Computed values

We ran harmonic transition-state theory on optB88-vdW//rev-vdW-DF2 on the reaction Ru(EtCp)(dmpd)* → Ru(cyclo[C(CHCH3)CHCHCHCH])(dmpd)* + H* on Ru(0001) precovered with 1.3 (EtCp) per nm² (1.59 nm² cell, dmpd: 2,4-dimethylpentadienyl) (remark: the same calculation in rev-vdW-DF2 missed its lab check on clean surfaces' barriers; may be too fast, as any rise to the separated fragments isn't counted) and found that its log10 of the forward rate constant in s⁻¹ (200 °C) is 8.4, its log10 of the forward rate constant in s⁻¹ (300 °C) is 9.2 and its log10 of the forward rate constant in s⁻¹ (400 °C) is 9.8.